MnCo$_5$Ni$_2$ in I4/mmm, fixed MnCo$_5$Pt$_2$ cell
functional: r2SCAN
magnetization M: 1.8 μB/atom

rhombohedral KDyTe₂ in R3̄m
functional: r2SCAN
magnetization M: 1.2 μB/atom

MnCu in P4/mmm, fixed MnPd cell
functional: HSE06
magnetization M: 0.0 μB/atom

TiRhNi$_2$ in I4/mmm, fixed TiRhCu$_2$ cell
functional: PBEsol
magnetization M: 0.2 μB/atom